DFT results

r²SCAN+SOC run on NiAg5In4 (C2/m), +2.4% biaxial strain in the (001) plane, other dimensions held finished: N(E) within ~0.2 eV of EF = 0.426 states/eV per atom
optB88-vdW run on lanthanum gold silicide (La₂Au₆Si) (P-3m1) finished: N(E) within ~0.2 eV of EF = 0.508 states/eV per atom
TM run on scandium indium germanide (Sc₅In₄Ge) (P4/mmm) finished: N(E) within ~0.2 eV of EF = 1.034 states/eV per atom
PBEsol run on Ti2MoNi (Fm-3m) finished: N(E) within ~0.2 eV of EF = 0.523 states/eV per atom, mean Fermi velocity ⟨vF⟩ = 3.392 10⁵ m/s
r2SCAN run on intermetallic HfTaAl (P6₃/mmc) finished: N(E) within ~0.2 eV of EF = 0.328 states/eV per atom, polycrystalline shear modulus in the Voigt-Reuss-Hill approximation = 82.62 GPa, VRH Young's modulus = 209.7 GPa, elastic stiffness constant C11 = 272.2 GPa, elastic stiffness constant C12 = 119.0 GPa, elastic stiffness constant C13 = 60.43 GPa
BEEF-vdW run on intermetallic YPb₂ (Cmcm) finished: N(E) within ~0.2 eV of EF = 0.597 states/eV per atom
HSE06 run on intermetallic Cu₇Ag₂ (P-31m), applied [0001]–[1-100] shear of +4.5% finished: N(E) within ~0.2 eV of EF = 0.203 states/eV per atom
HSE06 run on lanthanum rhodium indium germanide (La₂RhIn₄Ge₂) (I4/mmm), using the La₂RhAl₄Ge₂ cell parameters finished: N(E) within ~0.2 eV of EF = 0.286 states/eV per atom